formula & symmetry & case & theory & remark & result \\
\hline
Hf4IrZn3 & Pmmm & neutral Hf vacancy (next to 6 Hf, 4 Ir and 4 Zn), 32-atom cell, from the pure elements & GGA-PBEsol & - & formation energy 1.83 eV \\
triclinic SnNi$_2$Y$_4$Ge$_4$ & #2 & Ga-for-Ge substitution (8-fold site), on 1 of 12 sublattice sites & r²SCAN & - & unit-cell edge length a 4.254 Å; b lattice parameter 7.017 Å; length of lattice vector c 8.021 Å; average distance from the dopant site to its 2 nearest neighbors 2.424 Å; ΔV$_{atom}$/V$_{atom}$ -0.072 % \\
tetragonal AlNi$_4$ & #87 & (001) face, slab thickness = 7.1 Å & HISS & - & N(E) within ~0.2 eV of E$_F$ 0.527 states/eV per atom \\
orthorhombic Al$_4$CuNi$_3$ & #47 & Zn-for-Al substitution (next to 8 Ni), on 1 of 16 sublattice sites & LDA & doubtful: it includes the strain energy of another functional's geometry & substitution energy E$_{sub}$ 0.65 eV \\